First-principles data

1. (1 1 0)-oriented PbSnO₂ surface (Imma), 5.9 Å film: HSE06@PBE CBM depth below vacuum 3.1 eV
2. Mg4SSe3 (P-6m2), (11-20) surface, 6.7 Å film: DFT (LDA) CBM depth below vacuum 3.6 eV
3. δ-GaSe, nanosheet, 1 layer: DFT-HSE06 CBM depth below vacuum 3.4 eV; vs expt.: GaSe (phase not stated): electron affinity 3.35 eV
4. rock-salt CsBr (Fm-3m), (001) surface, 10.8 Å film: revPBE+D3(BJ) CBM depth below vacuum 1.1 eV